compound, symmetry, system, method, net spin within the atom's Voronoi cell [electrons]
diamond cubic Si, Fd-3m, "B on Si's site next to a vacancy of Si, charge 0, spin 1/2, about Cs symmetry, nucleus: Si with 4 Si at 2.36 Å, 5.89 Å from the atom with the most spin", PBEsol on HSE06 geometries, 0.012